DFT results

Within HSE06+D3(BJ), LuCuNBr (P3m1) (on the lattice of LuCuNI) is found to have a calculated band gap of 2.98 eV.